Simulation summary

At the LAK + Boltzmann transport with a constant mean free path level, Ca2Ag7 (space group Cmcm) (relaxed using the r2SCAN functional, b the shortest axis and c the longest) (remark: not checked against measurements) shows a transverse ordinary magnetoresistance Δρ/ρ0 (three-axis mean, B × mean free path = 100 T·nm) of 6.5 %, a transverse ordinary magnetoresistance Δρ/ρ0 (three-axis mean, B × mean free path = 1000 T·nm) of 99 %, an orbital LMR at B × MFP = 100 T nm (mean of three axes) of 3.1 % and an orbital LMR at B × MFP = 1000 T nm (mean of three axes) of 40 %.
According to PBEsol + Boltzmann transport with a constant mean free path, A15 Mo3Os (space group Pm-3n) (r2SCAN structure) (remark: not checked against measurements) has a transverse ordinary magnetoresistance Δρ/ρ0 (three-axis mean, B × mean free path = 100 T·nm) of 3.6 %, a transverse ordinary magnetoresistance Δρ/ρ0 (three-axis mean, B × mean free path = 1000 T·nm) of 78 %, an orbital LMR at B × MFP = 100 T nm (mean of three axes) of 1.3 % and an orbital LMR at B × MFP = 1000 T nm (mean of three axes) of 19 %.
At the r2SCAN + SOC + Boltzmann transport with a constant mean free path level, La4Si4I3 (space group C2/m) (r2SCAN-relaxed structure, b < c < a) (remark: not checked against measurements; without dispersion, so weakly bound layers or chains may lie too far apart) shows a transverse ordinary magnetoresistance Δρ/ρ0 (three-axis mean, B × mean free path = 100 T·nm) of 3.7 %, a transverse ordinary magnetoresistance Δρ/ρ0 (three-axis mean, B × mean free path = 1000 T·nm) of 98 %, an orbital LMR at B × MFP = 100 T nm (mean of three axes) of 2.6 % and an orbital LMR at B × MFP = 1000 T nm (mean of three axes) of 40 %.
At the r2SCAN + Boltzmann transport with a constant mean free path level, B2 AgCd (at the r2SCAN equilibrium geometry) (remark: not checked against measurements; the lattice has imaginary phonons at 295 K in one or more functionals) shows a transverse ordinary magnetoresistance Δρ/ρ0 (three-axis mean, B × mean free path = 100 T·nm) of 0.75 %, a transverse ordinary magnetoresistance Δρ/ρ0 (three-axis mean, B × mean free path = 1000 T·nm) of 18 %, an orbital LMR at B × MFP = 100 T nm (mean of three axes) of 0.19 % and an orbital LMR at B × MFP = 1000 T nm (mean of three axes) of 6.7 %.
At the PBEsol + Boltzmann transport with a constant mean free path level, MoSi2-type Au2Al (at the r2SCAN equilibrium geometry) (remark: not checked against measurements; the lattice has imaginary phonons at 295 K in one or more functionals) shows a transverse ordinary magnetoresistance Δρ/ρ0 (three-axis mean, B × mean free path = 100 T·nm) of 0.53 %, a transverse ordinary magnetoresistance Δρ/ρ0 (three-axis mean, B × mean free path = 1000 T·nm) of 23 %, an orbital LMR at B × MFP = 100 T nm (mean of three axes) of 0.33 % and an orbital LMR at B × MFP = 1000 T nm (mean of three axes) of 15 %.
According to PBEsol + Boltzmann transport with a constant mean free path, Ca3Au (space group Pnma) (r²SCAN geometry, c < a < b setting) (remark: not checked against measurements) has a transverse ordinary magnetoresistance Δρ/ρ0 (three-axis mean, B × mean free path = 100 T·nm) of 5.7 %, a transverse ordinary magnetoresistance Δρ/ρ0 (three-axis mean, B × mean free path = 1000 T·nm) of 120 %, an orbital LMR at B × MFP = 100 T nm (mean of three axes) of 3.1 % and an orbital LMR at B × MFP = 1000 T nm (mean of three axes) of 38 %.
According to LAK + Boltzmann transport with a constant mean free path, Zr5AgIn3 (space group P63/mcm) (r2SCAN structure) (remark: not checked against measurements) has a transverse ordinary magnetoresistance Δρ/ρ0 (three-axis mean, B × mean free path = 100 T·nm) of 4.6 %, a transverse ordinary magnetoresistance Δρ/ρ0 (three-axis mean, B × mean free path = 1000 T·nm) of 100 %, an orbital LMR at B × MFP = 100 T nm (mean of three axes) of 3.0 % and an orbital LMR at B × MFP = 1000 T nm (mean of three axes) of 43 %.
According to HSE06 + Boltzmann transport with a constant mean free path, Hg3Tl (space group Pm-3m) (at the r2SCAN equilibrium geometry) (remark: not checked against measurements) has a transverse ordinary magnetoresistance Δρ/ρ0 (three-axis mean, B × mean free path = 100 T·nm) of 1.8 %, a transverse ordinary magnetoresistance Δρ/ρ0 (three-axis mean, B × mean free path = 1000 T·nm) of 31 %, an orbital LMR at B × MFP = 100 T nm (mean of three axes) of 1.5 % and an orbital LMR at B × MFP = 1000 T nm (mean of three axes) of 18 %.